monoclinic In₅AlAs₆ in Cm, +1.5% uniaxial strain along [100]; PBE; calculated band gap 0.00 eV
trigonal NiIn₂ in P-3m1; PBE; calculated band gap 0.00 eV
HfWN in Cmmm; PBEsol; calculated band gap 0.00 eV
monoclinic WHf₃O₈ in C2/m; PBEsol; calculated band gap 0.00 eV
Y2O3 in P21/m; PBE0@PBE; calculated band gap 5.34 eV; vs experiment: Y2O3 (cubic, Ia-3): band gap 5.6 eV
orthorhombic ZrTaMo₂Si₄ in Pmm2; PBE; calculated band gap 0.00 eV
tetragonal LiTlBr₂ in P4/mmm; LAK; calculated band gap 2.52 eV
rhombohedral PtFe in R-3m, -3% biaxial strain in the (0001) plane, other dimensions held; r²SCAN (remark: not the ground state); calculated band gap 0.00 eV; vs experiment: unstrained PtFe (P4/mmm): band gap 0 eV (metallic, no gap)